Calculated properties

At the ωB97X-D3(BJ) level, the gas-phase formation of Sc(CH3O)3 and HCl from Sc(CH3O)2Cl and CH3OH by protonolysis shows a distance between the newly bonded Sc and O atoms in the first product of 1.88 Å, a Mayer bond order (MBO) of the newly formed Sc–O bond in the first product of 0.87, a Hirshfeld charge of Sc in the first product of 0.84 e, a H-Cl bond length in the second product (bond formed by the reaction) of 1.28 Å and a second-product Mayer bond order for the newly created H–Cl bond of 0.99.